crystal, case, theory, remark, result
"CoSi2(111) without adsorbates, its outer trilayer consisting of one Co plane between two Si planes", "C atom (bonded to 3 H and C) of intact adsorbed EtOH, adsorbed at an areal density of 0.91/nm²", RPBE ΔSCF on r²SCAN+rVV10 geometries, not checked against measurements; the hole is probably overscreened in this small cell, "core-level C 1s binding-energy shift (relative to C bonded to 3 H and C in gaseous EtOH, after adding the adsorbate-free surface's work function) -0.03 eV"
"silanol-terminated SiO2 (α-cristobalite, (101) face) with 4.9 single ≡Si–OH sites per nm²", "C atom (in C4H10AlO; bonded to H, O and 2 C) of the adsorbed product of the step O-H* + AlMe2(OiPr) → O-AlMe(OiPr)* + CH4, adsorbed at an areal density of 0.61/nm²", HSE06 ΔSCF on r²SCAN+rVV10 geometries, not checked against measurements; the product may have lower forms, "chemical shift of the C 1s binding energy against C with H, O and 2 C neighbours in a free dimethylaluminium isopropoxide (DMAI) molecule -0.17 eV"
adsorbate-free Ru(0001), "C atom (in C6H14N; bonded to 3 H and C; one of 4 alike) of the adsorbed product of the step SiH3(NiPr2) → SiH3* + NiPr2*, adsorbed at an areal density of 0.99/nm²", RPBE ΔSCF on r²SCAN+rVV10 geometries, "not checked against measurements; the product may have lower forms; a charge-transfer final state, so the main line may lie higher", "C 1s core-electron binding energy shift (ΔCEBE) from C attached to 3 H and another C in an isolated SiH3(NiPr2) molecule, with the adsorbate-free slab's work function added -0.64 eV"
"bare NiSi (010) substrate (Pnma axes, b < a, c)", "C atom (bonded to 3 H and C) of intact adsorbed Pt(MeCp)Me3, adsorbed at an areal density of 0.89/nm²", r²SCAN ΔSCF on r²SCAN+rVV10 geometries, "not checked against measurements; the thin slab distorts; the surface is metastable, as it has a lower form; partly dissociated, with a bond stretched by over 18%; at best metastable, as a reacted form is lower; a charge-transfer final state, so the main line may lie higher", "core-level C 1s binding-energy shift (relative to C bonded to 3 H and C in gaseous Pt(MeCp)Me3, after adding the adsorbate-free surface's work function) -0.84 eV; final-state (screening) part of the C 1s shift (relative to C bonded to 3 H and C in gaseous Pt(MeCp)Me3, after adding the adsorbate-free surface's work function) -1.40 eV"